First-principles data

DFT-r2SCAN predicts that CaBe2N2 (P-3m1) has a density of 3.14 g/cm3 and an E_coh per atom of 5.03 eV/atom.

DFT-r2SCAN predicts that TaRuP (Pnma) (spin-paired calculation) has an average volume per atom of 14 A^3/atom.